First-principles data

With r²SCAN, we obtain for Fe3Ni4Al (I4/mmm) a μ_0M (r2SCAN) of 1.41 T, a self-consistent r2SCAN anisotropy field of -1.33 T, an upper bound on (BH)_max from self-consistent r2SCAN of 0 kJ/m³ and a hardness parameter κ from self-consistent r2SCAN calculations of 0.00.

Calculations on Al4 Fe3 Mn1 (P4/mmm) with r²SCAN yield a μ_0M (r2SCAN) of 0.06 T.